rev-vdW-DF2 gives the reaction Cu(P(CH3)3)(Cp)* → Cu(cyclo[CCHCHCHCH])(P(CH3)3)* + H* on Al-terminated θ-CuAl2(001) precovered with 16.4 H per nm² (in-plane cell area 1.83 nm²) (remark: this method missed its lab check on clean surfaces' barriers; the surface itself rearranges; the layer rearranges into a higher form than its reference, and a lower one may exist; may include a further rebuilding of the surface) an activation energy from the adsorbed reactant of 1.57 eV, a TS energy vs. gas-phase reactant of 0.66 eV and a ΔE_a,app (covered − clean), with gas-phase reference states of 1.38 eV.
rev-vdW-DF2 gives the reaction Al(CH3)2Cl* → Al(CH3)2* + Cl* on Al-terminated RuAl(100) precovered with 2.5 (EtCp) per nm² (1.61 nm² cell) (remark: this method missed its lab check on clean surfaces' barriers; the saddle has no imaginary mode on a rigid slab; the layer rearranges into a higher form than its reference, and a lower one may exist; the search may have missed a lower arrangement of the layer) an activation energy from the adsorbed reactant of 0.37 eV.
RPBE//rev-vdW-DF2 predicts that the reaction Ru(EtCp)(dmpd)* → Ru(cyclo[C(CH2CH3)CCHCHCH])(dmpd)* + H* on Ru(10-15) precovered with 11.8 H per nm² (1.69 nm² cell, dmpd: 2,4-dimethylpentadienyl) (remark: the barrier may be far too high, as the path may not begin at the reactant's lowest pose; the reactant is unbound in this method, so this means little) has an activation energy from the adsorbed reactant of 1.37 eV.
RPBE//rev-vdW-DF2 predicts that MoOCl3(ads) → MoCl3(ads) + O(ads) on Mo(110) at a Zn precoverage of 14.3 nm⁻² (in-plane cell area 1.12 nm²) has an activation energy from the adsorbed reactant of 1.77 eV, a TS energy vs. gas-phase reactant of 1.34 eV and a ΔE_a,app (covered − clean), with gas-phase reference states of 4.06 eV.
optB88-vdW//rev-vdW-DF2 gives the reaction Pt(CH3)3(Cp)* → Pt(CH3)3* + (Cp)* on Si-terminated PtSi(011) (axes b < a < c) precovered with 5.7 I per nm² (1.58 nm² cell) (remark: the same calculation in rev-vdW-DF2 missed its lab check on clean surfaces' barriers; the surface itself rearranges; the layer rearranges into a higher form than its reference, and a lower one may exist) an activation energy from the adsorbed reactant of 1.02 eV and a TS energy vs. gas-phase reactant of 0.43 eV.
RPBE//rev-vdW-DF2 gives the reaction AlHCl* → AlCl* + H* on Al-terminated NiAl(100) an activation energy from the adsorbed reactant of 0.34 eV.
RPBE//rev-vdW-DF2 gives the reaction Mo(cyclo[CCHCHCHCH])(Cp)* → Mo(Cp)* + cyclo[CCHCHCHCH]* on Si-terminated Mo5Si3(110) an activation energy from the adsorbed reactant of 1.11 eV.
r2SCAN+rVV10//rev-vdW-DF2 gives the reaction Ta(NH3)Cp2* → TaCp2* + NH3* on N-terminated ε-TaN(10-11) (remark: the same calculation in rev-vdW-DF2 missed its lab check) an activation energy from the adsorbed reactant of 0.82 eV.
optB88-vdW//rev-vdW-DF2 gives the reaction Sc(N(CH3)2)3* → Sc(CH3NCH2)(N(CH3)2)2* + H* on Al/Sc-terminated Al3Sc(111) precovered with 3.4 CH3CH(CH2)CH3 per nm² (in-plane cell area 2.03 nm²) (remark: the same calculation in rev-vdW-DF2 missed its lab check on clean surfaces' barriers) an activation energy from the adsorbed reactant of 1.53 eV and a TS energy vs. gas-phase reactant of 0.45 eV.
r2SCAN+rVV10//rev-vdW-DF2 gives the reaction CO* → C* + O* on Ir(111) precovered with 3.9 CO per nm² (1.03 nm² cell) (remark: the same calculation in rev-vdW-DF2 missed its lab check on clean surfaces' barriers) an activation energy from the adsorbed reactant of 3.28 eV, an activation energy of the reverse reaction from the separately adsorbed products of 2.17 eV, a TS energy vs. gas-phase reactant of 1.10 eV and a ΔE_a,app (covered − clean), with gas-phase reference states of 0.28 eV.
optB88-vdW//rev-vdW-DF2 predicts that bond scission in Co(CH2CHCH2)(CO)3* to give Co(CO)3* and CH2CHCH2* on the CoSi(100) slab terminated by Co and Si and precovered with silicon at 14.1 atoms/nm² (in-plane cell area 1.56 nm²) (remark: the same calculation in rev-vdW-DF2 missed its lab check on clean surfaces' barriers; the surface itself rearranges; the barrier may be far too high, as the path may not begin at the reactant's lowest pose; DFT didn't follow the whole path) has an activation energy from the adsorbed reactant of 1.06 eV.
rev-vdW-DF2 gives the reaction Al(CH3O)I2* → Al(CH3O)I* + I* on Al-terminated D023-ZrAl3(110) (remark: this method missed its lab check) an activation energy from the adsorbed reactant of 0.05 eV and a TS energy vs. gas-phase reactant of -3.00 eV.
rev-vdW-DF2 predicts that RhCl(CO)2(ads) → Rh(CO)2(ads) + Cl(ads) on Rh(211) at a B precoverage of 10.3 nm⁻² (in-plane cell area 1.07 nm²) (remark: this method missed its lab check on clean surfaces' barriers; it may split as it lands) has an activation energy from the adsorbed reactant of 0.32 eV.
rev-vdW-DF2 gives the reaction Ti(CH3CH(CH3)O)2* → Ti(CH3CH(CH3)O)(CH3C(CH3)O)* + H* on Si/Ti-terminated C54-TiSi2(131) (axes a < b < c) (remark: this method missed its lab check; the barrier may be too low, as DFT didn't follow the whole path) an activation energy from the adsorbed reactant of 0.91 eV.
optB88-vdW//rev-vdW-DF2 predicts that the reaction Cu(CH3C(O)CHC(CH2)O)(acac)* → Cu(acac)* + CH3C(O)CHC(CH2)O* on Al/Cu-terminated η2-CuAl(001) (axes b < c < a) (acac: acetylacetonate) (remark: the same calculation in rev-vdW-DF2 missed its lab check) has an activation energy from the adsorbed reactant of 1.28 eV.
r2SCAN+rVV10//rev-vdW-DF2 predicts that the reaction TiCpCl3* → TiCpCl2* + Cl* on Al-terminated γ-TiAl(110) precovered with 6.6 H per nm² (in-plane cell area 1.37 nm²) (remark: the same calculation in rev-vdW-DF2 missed its lab check on clean surfaces' barriers; the energy of spin polarization is rev-vdW-DF2's; the layer rearranges into a lower form than its reference; counts from the reactant's rearranged layer; the top may be too high, as its layer is in a higher form than the reactant's; the slab's lower magnetic state isn't used) has an activation energy from the adsorbed reactant of 0.06 eV.
optB88-vdW//rev-vdW-DF2 predicts that the surface reaction CH3CH(CH3)NH2_ads → CH3CH(CH3)NH_ads + H_ads on NiSi(010) terminated by both Ni and Si atoms (axis convention b < a < c) (remark: the same calculation in rev-vdW-DF2 missed its lab check) has an activation energy from the adsorbed reactant of 0.67 eV and a TS energy vs. gas-phase reactant of -0.89 eV.
RPBE//rev-vdW-DF2 predicts that Rh(CH2CHCH2)(CO)* ⟶ Rh(CO)* + CH2CHCH2* on Al/Rh-terminated RhAl(110) with an AlCl areal density of 4.9 per nm² (in-plane cell area 1.01 nm²) (remark: an adsorbed state may be short-lived) has an activation energy from the adsorbed reactant of 0.39 eV.
RPBE//rev-vdW-DF2 predicts that the reaction Co(iPr-amd)2* → Co(CH3CH(CH3)NC(CH2)NCH(CH3)CH3)(iPr-amd)* + H* on Si-terminated CoSi2(111) precovered with 4.0 I per nm² (1.49 nm² cell, iPr-amd: N,N'-diisopropylacetamidinate) (remark: may be bound too weakly, as this method favours another spin; the reactant is unbound in this method, so this means little) has an activation energy from the adsorbed reactant of 2.29 eV.
optB88-vdW//rev-vdW-DF2 predicts that the reaction Al(C2H5)2F* → Al(C2H5)2* + F* on Al-terminated Ni2Al3(10-11) (remark: the same calculation in rev-vdW-DF2 missed its lab check) has an activation energy from the adsorbed reactant of 0.62 eV and a TS energy vs. gas-phase reactant of -1.40 eV.
optB88-vdW//rev-vdW-DF2 gives the dissociation of adsorbed CH4 into adsorbed CH3 and adsorbed H on the Al-terminated (110) surface of Al3Ta precovered with 8.6 CH3 per nm² (in-plane cell area 1.4 nm²) (remark: the same calculation in rev-vdW-DF2 missed its lab check on clean surfaces' barriers; the layer has a lower arrangement that the search missed; the layer rearranges into a higher form than its reference, and a lower one may exist) an activation energy from the adsorbed reactant of 2.57 eV, a TS energy vs. gas-phase reactant of 2.39 eV and a ΔE_a,app (covered − clean), with gas-phase reference states of 0.84 eV.
rev-vdW-DF2 predicts that MoOI2(ads) → MoOI(ads) + I(ads) on tetragonal MoSi2(110) (Mo/Si termination) (remark: this method missed its lab check; the saddle has no imaginary mode on a rigid slab) has an activation energy from the adsorbed reactant of 0.44 eV.
r2SCAN+rVV10//rev-vdW-DF2 predicts that the elementary step WO(C2H4)Cl3* + * → WOCl3* + C2H4* on W(110) (remark: the same calculation in rev-vdW-DF2 missed its lab check; only an estimate, as no saddle converged) has an activation energy from the adsorbed reactant of 0.92 eV.
r2SCAN+rVV10//rev-vdW-DF2 predicts that the reaction Hf(N(CH3)2)2CpN* → Hf(N(CH3)2)2(Cp)* + N* on Hf/N-terminated HfN(100) (remark: the same calculation in rev-vdW-DF2 missed its lab check; only an estimate, as no saddle converged) has an activation energy from the adsorbed reactant of 2.41 eV.
RPBE//rev-vdW-DF2 predicts that the reaction Ni(tmeda)(C2H5)Cl* → Ni(tmeda)Cl* + C2H5* on Ni(111) (tmeda: tetramethylethylenediamine) (remark: the barrier may be too low, as DFT didn't follow the whole path) has an activation energy from the adsorbed reactant of 0.25 eV.
optB88-vdW//rev-vdW-DF2 predicts that the elementary step CCHCHCO* + * → CHCHC* + CO* on Pt(111) (remark: the same calculation in rev-vdW-DF2 missed its lab check) has an activation energy from the adsorbed reactant of 0.94 eV.
r2SCAN+rVV10//rev-vdW-DF2 predicts that the fragmentation of surface-bound SiBr2CH3 into CH3 and SiBr2 adsorbates on ZrSi2(021) (Si as the terminating layer, unit cell edges c < a < b) (remark: the same calculation in rev-vdW-DF2 missed its lab check) has an activation energy from the adsorbed reactant of 1.63 eV.
optB88-vdW//rev-vdW-DF2 gives the reaction Ni(CH2CHCH2)(Cp)* → Ni(CH2CHCH)(Cp)* + H* on Si-terminated NiSi2(111) precovered with 5.2 CH2CHCH2 per nm² (in-plane cell area 1.15 nm²) (remark: the same calculation in rev-vdW-DF2 missed its lab check on clean surfaces' barriers; the surface itself rearranges; the layer rearranges into a lower form than its reference; the layer has a lower arrangement that the search missed; counts from the reactant's rearranged layer; the top may be too high, as its layer is in a higher form than the reactant's; the search may have missed a lower arrangement of the layer) an activation energy from the adsorbed reactant of 2.03 eV.
RPBE//rev-vdW-DF2 predicts that the decomposition of SiH3N(CH3)2* to SiH2N(CH3)2* + H* over silicon-terminated Mo3Si(110) with preadsorbed bromine (7.4 atoms/nm²) (in-plane cell area 1.35 nm²) (remark: getting through the layer probably has a higher barrier; the reactant is unbound in this method, so this means little) has an activation energy from the adsorbed reactant of 2.29 eV.
rev-vdW-DF2 predicts that the reaction SiHC(CH3)(NCH3)2* → Me-amd* + SiH* on Co(0001) (Me-amd: N,N'-dimethylacetamidinate) (remark: this method missed its lab check; the saddle has no imaginary mode on a rigid slab) has an activation energy from the adsorbed reactant of 0.05 eV.
RPBE//rev-vdW-DF2 gives Ta(CH3)3Cl2(a) → Ta(CH3)2Cl2(a) + CH3(a) on Si-terminated TaSi2(10-12) with 6.5 adsorbed CH3 per nm² (in-plane cell area 1.53 nm²) (remark: the surface itself rearranges; the layer rearranges into a higher form than its reference, and a lower one may exist; the reactant is unbound in this method, so this means little) an activation energy from the adsorbed reactant of 3.64 eV.